PET-OMat-S (machine-learned potential) run on cubic AlCuIrNb (space group No. 216), Al-site Sn (Sn_Al), on 1 of 8 sublattice sites finished: substitutional energy = 1.3 eV
r2SCAN+rVV10+SOC run on MgLa2Zn3In4 (space group C222), Cd substituting for In (site 2 of 3), 1 in 12 finished: substitutional energy = 0.3 eV
DFT (r2SCAN) run on monoclinic Nb4TaSi3 (space group No. 15), Si-site Ge (Ge_Si) (next to 8 Nb and 2 Si), on 1 of 12 sublattice sites finished: substitutional energy = 0.6 eV
DFT (r2SCAN) run on orthorhombic Co2Sc7Se2 (space group No. 44), Sc-site Bi (Bi_Sc) (next to 3 Se), on 1 of 21 sublattice sites finished: substitutional energy = 0.8 eV
DFT (r2SCAN) run on cubic Co4VHf (space group No. 216), Hf-site Sc (Sc_Hf), on 1 of 4 sublattice sites (remark: doubtful) finished: substitutional energy = 0.3 eV
mBEEF run on SrNi2Zn3 (space group P6/mmm), Pt substituting for Ni, 1 in 12 (remark: doubtful: it includes the strain energy of another functional's geometry) finished: substitutional energy = -1.3 eV
PET-OMat-S (machine-learned potential) run on Y5Sb3 (space group P63/mcm), As substituting for Sb, 1 in 12 finished: substitutional energy = -0.3 eV
DFT (LDA) run on monoclinic AlGa2P3 (space group No. 6), Al-site Sn (Sn_Al) (site 1 of 2), on 1 of 4 sublattice sites (remark: doubtful: it includes the strain energy of another functional's geometry) finished: substitutional energy = 2.1 eV